Computed values

With vdW-DF-C09, we obtain for the (100) surface of KMnTe2 in I-4m2 (10.7 Å film) a calculated E_g of 0.00 eV. With HSE06, we obtain for the (112̄0) facet of InSc₂S in R3m (8.8 Å thick) a calculated E_g of 0.00 eV. Calculations on ordered Na₀.₅Li₀.₅O in P6₃/mmc with HISS yield a calculated E_g of 4.89 eV. Calculations on the (001) facet of Pd₂MgAs in Pnma (8.4 Å thick) with HSEsol yield a calculated E_g of 0.00 eV. With HISS, we obtain for a (100) film of BaMgAu2Zn (about 9 Å thick, with Cd for the outermost Au) a calculated E_g of 0.00 eV. Calculations on the (112̄0) facet of Sc₃Sb₂S in P3̄m1 (7.8 Å thick) with r²SCAN+SOC yield a calculated E_g of 0.00 eV. With HSE06, we obtain for SnPb₅S₆ in P2/m a calculated E_g of 0.48 eV. With PBEsol, we obtain for Y₂Fe₂CSn₂ in C2/m a calculated E_g of 0.00 eV.